DFT results

crystal & symmetry & case & functional & remark & result \\
\hline
RuNiSi2 & P4/mmm & Pd substituting for Ru, 1 in 8 & PBEsol & - & DOS near E_F (about ±0.4 eV) 0.411 states/eV per atom \\
ordered Sn0.5Ge0.5Si2N4 & #160 & neutral point defect Va_N (next to 1 Ge and 3 Si), supercell of 28 atoms & PBEsol & doubtful & total spin moment m_s of the cell 0.132 μ_B; largest atomic spin magnetic moment 0.017 μ_B \\
Cd2PI & R3m & - & PET-MAD-S 1.6 (machine-learned potential) & without LO-TO splitting & highest phonon wavenumber at q = 0 (without LO–TO splitting) 307 cm-1 \\
ordered Al0.25Ga0.75P & #215 & - & PET-OMAD-S+D3(BJ) (machine-learned potential) & - & bulk elastic modulus 85 GPa \\
GaAlBAs3 & P3m1 & Zn substituting for Ga, 1 in 9 & r2SCAN+D4 & - & substitution energy E_sub 0.7 eV \\
ordered In0.5Ga0.5N & #160 & point defect Se_N (next to 1 Ga and 3 In), 1/14 substitution & MACE-MPA-0 (machine-learned potential) & - & substitution energy E_sub 1.2 eV \\
ordered SnS0.5Se0.5 & #31 & (100) surface plane, thickness t = 8.2 Å & PBE & - & E_surf 0.3 J/m² \\
MoW2S4Se2 & #8 & - & r2SCAN+rVV10 & - & electron band mass 0.59 m₀ \\
NbSeSBr2 & #12 & nanosheet, thickness 1 layer & PBE+D3(BJ) & - & cleavage energy 0.3 J/m² \\
ordered Sc0.75In0.25N & #166 & (11-20) surface plane, thickness t = 6.4 Å & PBEsol & - & E_surf 2.4 J/m² \\
ordered YGaAl0.5In0.5N3 & #1 & - & PET-MAD-S 1.6+D3(BJ) (machine-learned potential) & - & G_VRH 62.12 GPa; Young's modulus (Voigt–Reuss–Hill average) 164.9 GPa; highest Γ-point phonon frequency of the simulation cell 725.5 cm-1; enthalpy of mixing ΔH_mix from the Cc end members YGaAlN3 and YGaInN3 16.09 meV per atom \\
ordered TiSTe0.5Se0.5 & #6 & - & PBE+D3(BJ) & - & DOS near E_F (about ±0.4 eV) 0.374 states/eV per atom; enthalpy of mixing ΔH_mix from the P3m1 end members TiSSe and TiSTe -0.558 meV per atom \\